| formula | symmetry | method | resistivity times mean free path along worst axis [×10⁻¹⁶ Ω m²] |
|---|---|---|---|
| Mg2 Pd1 Pt5 | Pbam | r²SCAN | 9.03 |